Computed values

The reaction [C4H12NSi]* + CoCp(CO)2 → [C4H12NSi]Co(C5H5)(CO)* + CO (CoCp(CO)2 = dicarbonyl(cyclopentadienyl)cobalt) at a full inhibitor layer of bis(dimethylamino)dimethylsilane (bound by SiMe2(NMe2)2 + H* → SiC4H12N* + C2H7N; 2.1 per nm²), less one molecule per cell, on amorphous SiO₂ surface with an OH density of 4.1 nm⁻² (in-plane cell area 1.45 nm², pressure of the gas 10 Pa) was studied in transition-state theory on rev-vdW-DF2//r²SCAN+rVV10 (remark: not checked against measurements; one patch of a glass that a learned potential made; the reference layer relaxed to a lower form; the slab has a lower form; with estimated vibrations), where its log10 of the net rate per site in s⁻¹ at 150 °C, ignoring competing reactions equals -16.5, its log10 of the net rate per site in s⁻¹ at 250 °C, ignoring competing reactions equals -13.5 and its log10 of the net rate per site in s⁻¹ at 350 °C, ignoring competing reactions equals -11.3. The reaction C4H7O* + H2O → butanal + OH* at a full inhibitor layer of butanal (bound by butanal → C4H7O* + ½ H2; 5.6 per nm²) on clean TiN (100) facet (in-plane cell area 1.78 nm², pressure of the gas 10 Pa) was studied in transition-state theory on optB88-vdW//r²SCAN+rVV10 (remark: r2SCAN+rVV10 missed its lab check on layers' densities and losses; includes a rearrangement of the surface; other bonds change too; the loss may only thin the layer), where its log10 of the net rate per site in s⁻¹ at 150 °C, ignoring competing reactions equals 4.8, its log10 of the net rate per site in s⁻¹ at 250 °C, ignoring competing reactions equals 4.7, its log10 of the net rate per site in s⁻¹ at 350 °C, ignoring competing reactions equals 4.4 and its log10 of the net rate per site in s⁻¹ at 450 °C, ignoring competing reactions equals 4.2. Within transition-state theory on r²SCAN+rVV10, the reaction HfCp(NMe2)3 → C11H22HfN3* + H* (by C-H scission; HfCp(NMe2)3 = (cyclopentadienyl)tris(dimethylamido)hafnium) at a full inhibitor layer of 1-octanethiol (bound by OctSH → C8H17S* + ½ H2; 6.1 per nm²), less one molecule per cell, on bare W(110) (1.48 nm² cell, gas at 10 Pa) (remark: not checked against measurements; from a constrained structure, not a true saddle; the final products' energy is unknown; with estimated vibrations) is found to have a log10 of the net rate per site in s⁻¹ at 150 °C, ignoring competing reactions of -55.8, a log10 of the net rate per site in s⁻¹ at 250 °C, ignoring competing reactions of -46.5 and a log10 of the net rate per site in s⁻¹ at 350 °C, ignoring competing reactions of -40.2. Within transition-state theory on optB88-vdW//r²SCAN+rVV10, the reaction O-H* + Mo(cht)(CO)3 → O-Mo(CO)3(cht·H)* (Mo(cht)(CO)3 = tricarbonyl(cycloheptatriene)molybdenum) on amorphous WO₃ with 4.1 × 10¹⁴ OH/cm² (model of W native oxide) (in-plane cell area 1.46 nm², pressure of the gas 10 Pa) (remark: r2SCAN+rVV10 missed its lab check on sticking probabilities; a lower path may exist; one patch of a glass that a learned potential made; the product can fall back, so it assumes a further step that takes 1 s) is found to have a log10 of the net rate per site in s⁻¹ at 150 °C, ignoring competing reactions of -1.1, a log10 of the net rate per site in s⁻¹ at 250 °C, ignoring competing reactions of -3.7, a log10 of the net rate per site in s⁻¹ at 350 °C, ignoring competing reactions of -5.6 and a log10 of the net rate per site in s⁻¹ at 450 °C, ignoring competing reactions of -7.0.